Computed values

W2C in P-31m, dilute Zr solute on W's site by DFT (r2SCAN) (remark: with a chemical potential of 0.0 eV for the replaced atom) => heat of solution ΔH_sol from the pure element -1.34 eV
Ti3Se4 in C2/m, dilute Si impurity by DFT (r2SCAN) (remark: it replaces Se; with a chemical potential of -1.81 eV for the replaced atom) => heat of solution ΔH_sol from the pure element 0.61 eV
rutile RuO2, dilute Cr impurity by DFT (r2SCAN) (remark: it replaces Ru; with a chemical potential of -1.38 eV for the replaced atom) => heat of solution ΔH_sol from the pure element -4.25 eV
Bi-I, dilute As impurity by r2SCAN+rVV10 (remark: it replaces Bi) => heat of solution ΔH_sol from the pure element 0.15 eV, dissolution enthalpy under solute-saturated conditions 0.25 eV, volume change of the host lattice -12.7 Å³ per solute atom
anti-ThCr2Si2-type Gd2BiO2, dilute Zr impurity by DFT (r2SCAN) (remark: it replaces Gd; with a chemical potential of -2.88 eV for the replaced atom) => heat of solution ΔH_sol from the pure element -2.04 eV
L10 NiCu in P4/mmm, dilute Si solute by DFT (r2SCAN) (remark: it replaces Cu; with a chemical potential of 0.0 eV for the replaced atom) => heat of solution ΔH_sol from the pure element -1.81 eV
Ag2HgSnSe4 in Pmn21, dilute Si impurity by r2SCAN+rVV10 (remark: it replaces Sn; with a chemical potential of -1.24 eV for the replaced atom) => heat of solution ΔH_sol from the pure element -1.42 eV
NiPdSi2 in P21/m, dilute Ti impurity by DFT (r2SCAN) (remark: it replaces Ni; with a chemical potential of -0.87 eV for the replaced atom) => heat of solution ΔH_sol from the pure element -0.18 eV